DFT results

Calculations on Zn3Cd2MgS6 (P3m1) (-1% isotropic strain within the (11-20) plane) with evGW@r2SCAN yield a calculated minimum vertical band gap of 3.082 eV.
Calculations on Ag2Mg2Sr3As4 (P-3m1) with hybrid DFT (HSE06) yield a calculated minimum vertical band gap of 0.811 eV.
Calculations on CsH5P2O8 (P-1) (+3% isotropic strain within the (100) plane) with PBEsol0 yield a calculated minimum vertical band gap of 8.262 eV.
Calculations on C8H4N2 (P21/c) with GW (G0W0@r2SCAN) yield a calculated minimum vertical band gap of 5.899 eV.
Calculations on C2H16Ga9N (P21) with r2SCAN+D3(BJ) yield a calculated minimum vertical band gap of 2.307 eV.
Calculations on HgCdMgS3 (C2221) with PBEsol+D3(BJ) yield a calculated minimum vertical band gap of 1.304 eV.
Calculations on BiAg3Rb2NaSb (R3m) with hybrid DFT (HSE06) yield a calculated minimum vertical band gap of 1.576 eV and a m_h* (harmonic average over directions) of 1.320 m0.
With hybrid DFT (HSE06), we obtain for AlB4N5 (I-4m2) a calculated minimum vertical band gap of 5.093 eV.
As measured, Bi2GeO5 (orthorhombic, Cmc21) has an optical gap of 3.35 eV (powder, nanostructure, from absorption edge near 370 nm, nanosheet microflowers, UV-vis diffuse reflectance). Calculations on Bi2GeO5 (Cmc21) (+2% isotropic strain within the (100) plane) with hybrid DFT (HSE06) yield a calculated minimum vertical band gap of 3.685 eV.
Calculations on C14H8N2 (P21) (1.5 GPa) with DD-r2SCANH (remark: doubtful: this method may have relaxed the cell to another structure than the given one) yield a calculated minimum vertical band gap of 4.335 eV.
Calculations on LaCa2AsO6 (P21/c) (with the lattice vectors of Ca2LaSbO6) with hybrid DFT (HSE06) yield a calculated minimum vertical band gap of 4.865 eV.
With HISS+SOC, we obtain for PtSnSSe3 (Pm) a calculated minimum vertical band gap of 1.616 eV.